Within LDA, a Te-on-Cu substitution in Cu₂O (cuprous oxide) (space group Pn-3m, cubic) (site fraction 1/16) (remark: doubtful: it includes the strain energy of another functional's geometry) is found to have a ΔE_sub of 0.89 eV.

A P-on-Te substitution (site 1 of 2) in Y₆ZnTe₃S₂ (space group C2/m, monoclinic) (site fraction 1/9) was studied in r²SCAN, where its unit-cell parameter a equals 7.157 Å, its b lattice parameter equals 12.40 Å, its cell parameter along the c axis equals 7.314 Å, its average bond length at the dopant site (6 nearest neighbors) equals 2.885 Å and its relative change in volume per atom equals -1.367 %.

Within N12, the magnesium cadmium mercury telluride Mg₃Cd₂HgTe₆ (space group Cm, monoclinic) is found to have a calculated largest spacing between adjacent energy levels near the Fermi level of 0.986 eV and a calculated energy gap between occupied and unoccupied states of 0.986 eV.

The (10-10) surface of CoGa2Al6 (space group P-62m) (11.8 Å film) was studied in HSE06, where its vacuum work function equals 4.26 eV.

Within HSE06, Sn₂Ge₃SeTe₄ (100) (space group Imm2, orthorhombic) (4.2 Å thick) is found to have a calculated bandgap of 0.77 eV.

A nanosheet of Mo₂S₂SeTe (space group Cm, monoclinic) (1L) was studied in r²SCAN (remark: doubtful: it includes the strain energy of another functional's geometry), where its formation enthalpy equals -0.74 eV atom⁻¹.

Within r²SCAN, intermetallic Sr₂Cu (110) (space group I4/mmm, tetragonal) (8.0 Å thick) is found to have an average distance from each atom to its closest neighbor of 3.198 Å, a film thickness t from the outermost nuclear positions of 5.456 Å and a minimum interatomic distance of 3.069 Å.

Ba3Sn2 (space group P43212) was studied in vdW-DF3-opt1, where its calculated minimum vertical band gap equals 0.616 eV.

Within r²SCAN, a neutral Ca vacancy (2-fold site) in Ca4Ir (space group Pm-3m) (40-atom cell, Ca-rich) (remark: doubtful) is found to have an E_f of -0.08 eV.

Within PBEsol, Ti substituting for V in Hf2VIn (space group P4/mmm) (1 in 8) is found to have a mean density of states in a window of roughly ±0.4 eV centred on E_F of 1.131 states/eV per atom.

Within HSE06, A15 Ti3Ir (space group Pm-3n) is found to have a mean density of states in a window of roughly ±0.4 eV centred on E_F of 0.884 states/eV per atom.

Within PBEsol, a Gd-on-Y substitution (next to 2 As and 4 Se) in Y₄AsSe₃ (space group Pm-3m, cubic) (site fraction 1/16) is found to have a mean density of states in a window of roughly ±0.4 eV centred on E_F of 0.525 states/eV per atom, a spin polarisation in the vicinity of the Fermi level of -19.21 %, a total spin moment m_s of the cell of 6.682 μB and a maximum site-projected spin moment of 6.856 μB.

Within r2SCAN+D3(BJ), neutral interstitial In in intermetallic Mg₂HfIn (space group P4/mmm, tetragonal) (calculated in a cell of 32 atoms) is found to have a mean density of states in a window of roughly ±0.4 eV centred on E_F of 0.359 states/eV per atom.

A Ga-on-Zn substitution in intermetallic Sr₃Pt₇Zn₂ (space group C2/m, monoclinic) (site fraction 1/6) was studied in r2SCAN+rVV10, where its mean density of states in a window of roughly ±0.4 eV centred on E_F equals 0.425 states/eV per atom.

The (010) surface of barium magnesium aluminum silicide BaMgAl₂Si (space group Imm2, orthorhombic) (9.2 Å thick) was studied in SCAN+rVV10, where its calculated bandgap equals 0.00 eV.

The (110) surface of MnAl (manganese aluminum) (space group Pm-3m, cubic) (6.2 Å thick) was studied in r²SCAN, where its vacuum work function equals 4.58 eV.

Within HSE06, a slab model of the (001) surface of intermetallic SrMg₂Ag (roughly 13 Å in thickness, outermost Mg sites occupied by Cd) (remark: doubtful) is found to have a mean density of states in a window of roughly ±0.2 eV centred on E_F of 0.423 states/eV per atom.

Within HSE06, neutral interstitial Cl in LaSeCl (space group Pnma, orthorhombic) (24-atom simulation cell, with respect to the elemental phases) (remark: doubtful: it includes the strain energy of another functional's geometry) is found to have an E_f of 2.17 eV.

Within rev-vdW-DF2, a Hf-on-Sb substitution (6-fold site) in Sb₄Te₃ (space group R-3m, rhombohedral) (site fraction 1/16) (remark: doubtful: it includes the strain energy of another functional's geometry) is found to have a ΔE_sub of -1.03 eV.

Within PET-OMAD-S (machine-learned potential), intermetallic Mg₈ScPt₆ (space group R-3, rhombohedral) (remark: without LO-TO splitting) is found to have a highest-frequency Γ mode without LO–TO splitting of 320 cm-1.

Within LDA, intermetallic MoAl₂ (001) (space group Cmcm, orthorhombic) (5.5 Å thick) is found to have a mean density of states in a window of roughly ±0.2 eV centred on E_F of 0.976 states/eV per atom.

A neutral vacant Ti site in barium strontium titanium selenide BaSrTiSe₄ (space group P2₁/m, monoclinic) (28-atom simulation cell, with respect to the elemental phases) was studied in N12 (remark: doubtful: it includes the strain energy of another functional's geometry), where its E_f equals 5.09 eV.

Within HSE06, a Br-on-O substitution (next to 1 Cu) in Ca₂CuO₃ (dicalcium cuprate) (space group Immm, orthorhombic) (site fraction 1/15) is found to have a mean density of states in a window of roughly ±0.4 eV centred on E_F of 0.128 states/eV per atom.

A neutral vacant W site (next to 4 Pd, 6 Pt and 2 W) in intermetallic W₂Pt₃Pd (space group Pmm2, orthorhombic) (calculated in a cell of 36 atoms) was studied in HSE06, where its mean density of states in a window of roughly ±0.4 eV centred on E_F equals 0.422 states/eV per atom.